We ran PET-OMat-S (machine-learned potential) on YCuPdIn (space group F-43m, No. 216) and found that its modulus of rigidity (Hill average) is 13.13 GPa, its Hill-averaged Young's modulus is 37.59 GPa, its elastic modulus C11 is 110.5 GPa, its elastic modulus C12 is 81.31 GPa, its elastic modulus C44 is 12.24 GPa and its VRH Poisson's ratio is 0.431.

We ran EAM (force field) on W3Mo5 (space group P4mm) and found that its modulus of rigidity (Hill average) is 134.3 GPa, its Hill-averaged Young's modulus is 348.1 GPa, its elastic modulus C11 is 476.9 GPa, its elastic modulus C12 is 187.4 GPa, its elastic modulus C13 is 188.2 GPa and its elastic modulus C33 is 478.4 GPa.

We ran PET-OMat-S (machine-learned potential) on Hf4CN3 (space group I4/mmm) and found that its modulus of rigidity (Hill average) is 156.7 GPa, its Hill-averaged Young's modulus is 389.0 GPa, its elastic modulus C11 is 530.0 GPa, its elastic modulus C12 is 115.2 GPa, its elastic modulus C13 is 115.1 GPa and its elastic modulus C33 is 502.1 GPa.

We ran PET-OMAD-S (machine-learned potential) on Tl3InP2Sb2 (space group C2, No. 5) and found that its modulus of rigidity (Hill average) is 19.00 GPa, its Hill-averaged Young's modulus is 49.89 GPa, its VRH Poisson's ratio is 0.313, its aggregate compressional wave velocity VP is 3.181 km/s, its transverse elastic wave velocity in the polycrystal is 1.661 km/s and its θD from elastic constants is 175.8 K.

We ran PET-MAD-S 1.6 (machine-learned potential) on Sr2SnPbSi (space group Pm) and found that its modulus of rigidity (Hill average) is 17.06 GPa, its Hill-averaged Young's modulus is 44.17 GPa, its VRH Poisson's ratio is 0.295, its aggregate compressional wave velocity VP is 3.210 km/s, its transverse elastic wave velocity in the polycrystal is 1.732 km/s and its θD from elastic constants is 183.4 K.

We ran PET-OMat-S (machine-learned potential) on In6As5Sb (space group P-4m2, No. 115) and found that its modulus of rigidity (Hill average) is 23.59 GPa, its Hill-averaged Young's modulus is 60.47 GPa, its elastic modulus C11 is 82.13 GPa, its elastic modulus C12 is 20.55 GPa, its elastic modulus C13 is 36.00 GPa and its elastic modulus C33 is 66.01 GPa.

When Hg3HfTi2N6 (space group C2/m, No. 12) is calculated with PET-OMat-S (machine-learned potential), the modulus of rigidity (Hill average) is 45.72 GPa, the Hill-averaged Young's modulus is 124.7 GPa, the VRH Poisson's ratio is 0.363, the aggregate compressional wave velocity VP is 4.741 km/s, the transverse elastic wave velocity in the polycrystal is 2.196 km/s and the θD from elastic constants is 305.4 K.

We ran PET-OMat-S (machine-learned potential) on Na2RhO2F (space group P-3m1, No. 164) and found that its modulus of rigidity (Hill average) is 54.96 GPa, its Hill-averaged Young's modulus is 137.6 GPa, its elastic modulus C11 is 199.7 GPa, its elastic modulus C12 is 59.14 GPa, its elastic modulus C13 is 49.22 GPa and its elastic modulus C33 is 135.5 GPa.

We ran GGA-PBEsol on ordered Si2.5Ge0.5C2 (space group I-4, No. 82) and found that its modulus of rigidity (Hill average) is 140.7 GPa, its Hill-averaged Young's modulus is 333.6 GPa, its elastic modulus C11 is 332.1 GPa, its elastic modulus C12 is 82.64 GPa and its elastic modulus C13 is 110.7 GPa.

When Li2CrOBr5 (space group Cm, No. 8) is calculated with PET-OMat-S (machine-learned potential), the modulus of rigidity (Hill average) is 5.42 GPa, the Hill-averaged Young's modulus is 13.85 GPa, the VRH Poisson's ratio is 0.278, the aggregate compressional wave velocity VP is 2.393 km/s, the transverse elastic wave velocity in the polycrystal is 1.326 km/s and the θD from elastic constants is 143.4 K.

When CaZn3O4 (space group Amm2, No. 38) is calculated with rigid-ion Morse (force field), the modulus of rigidity (Hill average) is 17.53 GPa, the Hill-averaged Young's modulus is 49.93 GPa, the VRH Poisson's ratio is 0.424, the aggregate compressional wave velocity VP is 5.424 km/s, the transverse elastic wave velocity in the polycrystal is 1.967 km/s and the θD from elastic constants is 277.6 K.

We ran PET-OMAD-S (machine-learned potential) on LaYGaIn (space group F-43m, No. 216) and found that its modulus of rigidity (Hill average) is 15.99 GPa, its Hill-averaged Young's modulus is 43.99 GPa, its elastic modulus C11 is 64.33 GPa, its elastic modulus C12 is 56.30 GPa, its elastic modulus C44 is 36.27 GPa and its VRH Poisson's ratio is 0.376.